With r2SCAN+rVV10, we obtain for HgGeI2 [R3m, rhombohedral] an electron effective mass m* of 0.32 mₑ.